GaAs, N_As-H_i pair, net spin 1 μB at charge 0 and 0 μB at charge -1, in a metastable form at charge -1 | r²SCAN + one-dimensional multiphonon theory with HSE06 coupling (remark: one charge would lose its carrier to a band; from an extrapolated curve; other routes probably dominate; such values missed their lab check badly, and real capture can be far faster) | direct multiphonon hole capture cross-section at 300 K, charge state -1: 5.3e-22 cm²
InGaZnO4 (P2/m), Li_Zn-N_O pair, with its cations ordered, on the O site with 2 Ga + 2 Zn neighbours at a mean 2.03 Å, net spin 0 μB at charge 0 and 1 μB at charge -1, in a metastable form at charge 0 | DD-r²SCAN + one-dimensional multiphonon theory with HSE06 coupling (remark: one charge is never the lowest (negative U); a lower electronic state was found; other routes probably dominate; near or past the s-wave limit, so it only shows fast capture; such values missed their lab check badly, and real capture can be far faster) | direct multiphonon hole capture cross-section at 300 K, charge state -1: 7e-14 cm²
β-Ga2O3 (C2/m), V_Ga, on the Ga site with 4 O neighbours at a mean 1.84 Å, net spin 1 μB at charge 0 and 2 μB at charge -1, in a metastable form at charge 0 | HSE06 + one-dimensional multiphonon theory (remark: one charge is never the lowest (negative U); may be a broken-symmetry spin state; the carrier's state changes on the way, so the curve is extrapolated; the carrier changes its orbital on the way; from an extrapolated curve; other routes probably dominate; depends on where the coupling is taken; such values missed their lab check badly, and real capture can be far faster) | direct multiphonon electron capture cross-section at 300 K, charge state 0: 1.3e-24 cm² | direct multiphonon electron capture cross-section at 450 K, charge state 0: 8.3e-24 cm² | electron trapping coefficient at 300 K via direct multiphonon emission, trap charge state 0 prior to capture: 2.9e-17 cm³/s
α-quartz SiO2 (P3221), Zr on Si's site next to interstitial O, net spin 0 μB at charge 0 and 1 μB at charge -1 | HISS + one-dimensional multiphonon theory with HSE06 coupling (remark: a lower electronic state was found; the carrier changes its orbital on the way; one vibration describes it poorly; from an extrapolated curve; such values missed their lab check badly, and real capture can be far faster) | direct multiphonon electron capture cross-section at 300 K, charge state 0: 1.8e-16 cm²
α-Al2O3, Fe_i, net spin 2 μB at charge +2 and 3 μB at charge +1, in a metastable form at charge +2 | r²SCAN + one-dimensional multiphonon theory with HSE06 coupling (remark: a lower electronic state was found; from an extrapolated curve; other routes probably dominate; depends on where the coupling is taken; such values missed their lab check badly, and real capture can be far faster) | direct multiphonon electron capture cross-section at 300 K, charge state +2: 6.7e-20 cm²
GaN, Cd_Ga-V_Ga pair, net spin 0 μB at charge 0 and 1 μB at charge -1, in a metastable form at charge -1 | r²SCAN + one-dimensional multiphonon theory with HSE06 coupling (remark: the same atoms are lower as another defect; a lower electronic state was found; depends on where the coupling is taken; such values missed their lab check badly, and real capture can be far faster) | direct multiphonon electron capture cross-section at 300 K, charge state 0: 5e-16 cm²
baddeleyite-type HfO2, Si_Hf-W_Hf pair, net spin 1 μB at charge -1 and 2 μB at charge -2, in a metastable form at charge -2 | DD-r²SCAN + one-dimensional multiphonon theory with HSE06 coupling (remark: may be a broken-symmetry spin state; such values missed their lab check badly, and real capture can be far faster) | direct multiphonon electron capture cross-section at 300 K, charge state -1: 1.9e-16 cm²
AlN, O_i, net spin 0 μB at charge 0 and 1 μB at charge -1 | r²SCAN + one-dimensional multiphonon theory with HSE06 coupling (remark: one charge is never the lowest (negative U); the carrier changes its orbital on the way; one vibration describes it poorly; from an extrapolated curve; such values missed their lab check badly, and real capture can be far faster) | direct multiphonon electron capture cross-section at 300 K, charge state 0: 8.4e-23 cm²
anatase TiO2 (I41/amd), Sc on Ti's site, net spin 0 μB at charge +1 and 1 μB at charge 0 | HISS + one-dimensional multiphonon theory with HSE06 coupling (remark: the same atoms are lower as another defect; the spin is unsure; may be a broken-symmetry spin state; the carrier changes its orbital on the way; the host also self-traps holes; from an extrapolated curve; such values missed their lab check badly, and real capture can be far faster) | direct multiphonon hole capture cross-section at 300 K, charge state 0: 1e-14 cm²
3C-SiC (F-43m), C_i, net spin 0 μB at charge +2 and 1 μB at charge +1 | DD-r²SCAN + one-dimensional multiphonon theory with HSE06 coupling (remark: a lower electronic state was found; such values missed their lab check badly, and real capture can be far faster) | direct multiphonon hole capture cross-section at 300 K, charge state +1: 1.1e-19 cm²
hexagonal La2O3, F_O, on the O site with 6 La neighbours at a mean 2.73 Å, net spin 0 μB at charge +1 and 1 μB at charge 0 | DD-r²SCAN + one-dimensional multiphonon theory with HSE06 coupling (remark: from an extrapolated curve; other routes probably dominate; near or past the s-wave limit, so it only shows fast capture; such values missed their lab check badly, and real capture can be far faster) | direct multiphonon electron capture cross-section at 300 K, charge state +1: 7.4e-14 cm²